* MgIrO4 (P21/c), neutral O self-interstitial, 24-atom cell, from the pure elements: DFT (PBEsol) formation energy 1.58 eV